Computed values

According to LAK, PdBrCl (Cc, monoclinic) (ε_[100] = +2%, uniaxial) has a calculated smallest direct gap of 1.439 eV.

At the DFT (PBEsol) level, ScAgV$_{2}$O$_{6}$ (I$\bar{4}$2m, tetragonal) shows a formation energy from the elements of -2.24 eV per atom.

At the DFT (PBEsol) level, a sheet of Ge (remark: doubtful) shows a vacuum work function of 4.59 eV.

At the EAM (force field) level, W$_{3}$Ta$_{3}$Co$_{7}$ (R3m, rhombohedral) shows an atomic volume of 13.8 A^3/atom.

At the rev-vdW-DF2 level, NaLaZr$_{2}$O$_{6}$ (Pmma, orthorhombic) (+3.6% (010) biaxial strain, out-of-plane dimension fixed) shows a calculated band gap E$_{g}$ of 3.35 eV.

Experiment gives unstrained LaAlO3 (amorphous) a band gap of 5.6 eV. At the r2SCAN+D4 level, cubic perovskite LaAlO$_{3}$ (ε_[110] = -1.5%, uniaxial) shows a calculated band gap E$_{g}$ of 3.89 eV.

According to PET-MAD-S 1.6 (machine-learned potential), OsRuAs$_{4}$ (P2/m, monoclinic) (+1.5% [001] uniaxial strain, lateral dimensions fixed) (remark: without LO-TO splitting) has a top zone-centre optical mode of 307 cm-1.

At the PET-OMAD-S (machine-learned potential) level, TiSiO$_{4}$ (P$\bar{6}$m2, hexagonal) (+3% [1$\bar{1}$00] uniaxial strain, lateral dimensions fixed) (remark: without LO-TO splitting) shows a top zone-centre optical mode of 1142 cm-1.

Experimentally, SrRuO3 (perovskite, Pnma) has an ordered moment of 1.4 μB (for Ru, neutron diffraction). According to DFT (PBE), cubic SrRuO3 (Pm-3m) (remark: not the ground state) has an electronic DOS in a window of about ±0.2 eV centered on the Fermi energy of 0.397 states/eV per atom, a degree of spin polarisation around E$_{F}$ of -10.90 % and a largest on-site spin moment of 1.130 μ_B.

At the DFT (PBEsol) level, InTaO$_{2}$ (R$\bar{3}$m, rhombohedral) shows a formation energy from the elements of -1.71 eV per atom.

At the DFT-LDA level, PbSnPF (Amm2, orthorhombic) (pressure: 4 GPa) shows a calculated band gap E$_{g}$ of 0.00 eV.

At the DFT (PBEsol) level, Au$_{2}$Ni$_{2}$Pd$_{2}$InGe (P3m1, trigonal) (pressure: 3 GPa) shows a volume change of -1.907 %.

Measurements on unstrained CdTe (sphalerite, F-43m) find a band gap of 1.5 eV (at Γ). According to DFT (PBEsol), zinc-blende CdTe (F-43m) (+1% uniaxial strain along [111], other dimensions held) has a calculated smallest direct gap of 0.597 eV.

At the DFT-LDA level, In2PSb (P3m1) shows an atomic volume of 29.1 A^3/atom.

According to PET-OMat-S (machine-learned potential), Ag$_{5}$Ge$_{2}$ (R$\bar{3}$m, rhombohedral) (-1% isotropic strain within the (10$\bar{1}$0) plane) has a ΔE vs. the undeformed cell of 0.380 meV/atom and an average in-plane normal stress (+ tensile, − compressive) of -0.278 GPa.

According to PBE+D3(BJ), Mo$_{4}$S$_{5}$Te$_{3}$ (Pm, monoclinic) has an atomic volume of 19.8 A^3/atom.